First-principles data

compound & space group & system & functional & remark & result & experiment \\
\hline
Cu2HfTe3 & Imm2 & - & DFT (PBEsol) & - & hole effective mass m_h* harmonically averaged over directions 0.414 m_0 & - \\
rhombohedral Bi2Te3 & R-3m & +1.6% uniaxial strain along [0001] & DFT (LDA) & doubtful: the gap is so narrow that the bands may be inverted & hole effective mass m_h* harmonically averaged over directions 0.057 m_0 & unstrained Bi2Te3 (R-3m): hole mass 0.2 m_e (300 K) \\
Mg5HgS4Se2 & P3m1 & -1.5% biaxial strain in the (11-20) plane & DFT (r2SCAN) & - & hole effective mass m_h* harmonically averaged over directions 0.537 m_0; median optical transition energy E_med 6.836 eV; ΔE vs. the undeformed cell 2.622 meV atom⁻¹; average in-plane stress (tensile positive) -1.098 GPa & - \\
LiSb3O4Br2 & Amm2 & - & DFT (PBEsol) & - & hole effective mass m_h* harmonically averaged over directions 0.792 m_0 & - \\